Calculations on trigonal Cd5 Mg1 Se4 Te2 [P3m1, #156] with DFT-PBEsol yield a calculated smallest direct gap of 0.166 eV.